{"formula": "CrRh₂ intermetallic", "sg": "P6₃/mmc, No. 194", "xc": "HSE06 hybrid DFT", "electronic density of states near the Fermi level (within about 0.2 eV) [states/eV per atom]": 0.572}
{"formula": "Ru₂RhCo₃ intermetallic", "sg": "P3m1, No. 156", "case": "(112̄0)-oriented surface, 6.6 Å film", "xc": "DFT (PBEsol)", "electronic density of states near the Fermi level (within about 0.2 eV) [states/eV per atom]": 1.339, "DOS spin polarization near EF [%]": -31.93, "largest on-site spin moment [μB]": 1.935}